First-principles data

DFT (PBEsol) run on cubic TaTi₃Mn₈Al₄ (space group Pm3̄m, no. 221) finished: energy relative to the composition-weighted average of TiMn₂Al and TaMn₂Al in their Fm3̄m forms = -0.087 meV per atom